DFT results

NaCl-type BaS by DFT (PBE) → electron band mass 0.44 m_0